Calculated properties

| Compound | Symmetry | Case | Functional | Remark | Result |
|---|---|---|---|---|---|
| gas-phase dissociative ionization e⁻ + As(vinyl) → As⁺ + C2H3 + 2 e⁻ | - | - | B2GP-PLYP-D3(BJ)//ωB97X-D3(BJ) | not checked against measurements; an atom's spin-orbit lowering may be too small | reaction threshold energy from thermochemistry at 0 K 12.51 eV |
| zinc-blende ZnSe | F-43m | Sn on Zn's site, charge +2, no free-carrier scattering, 1e20 defects/cm³, 300 K, relaxation-time approximation | r2SCAN + T-matrix and Boltzmann transport | this method missed its lab check on dopants that give free carriers; the defect's scattering is probably a little low; the change in the bonds probably reaches beyond the atoms calculated | upper cutoff frequency for 50% of the cumulative phonon thermal conductivity 1.3 THz; MFP at the 50% point of the phonon thermal conductivity accumulation function 130 nm |
| 4H-carborundum | P6_3mc | pair made of a carbon vacancy defect and substitutional aluminum on the silicon site, 4H phase, S = 1/2 center at the C h site and Si k site, net charge 0 e, local symmetry close to Cs | PBEsol on HSE06 geometries | - | total net spin on aluminum atoms 0.03 electrons; total net spin on carbon atoms 0.28 electrons; total net spin on silicon atoms 0.69 electrons |
| bare C54-TiSi2(001) | - | etch step ClF3(g) → ClF (near the surface, with no covalent bond to it) + F (on 1 Si and 1 Ti) + F (on 1 Ti) (ClF3 breaking its Cl-F bond), surface area of 1.57 nm² per cell | RPBE//r2SCAN+rVV10 | not checked against measurements; the surface is metastable, as it has a lower form | reaction energy referenced to the separated reactants -6.81 eV |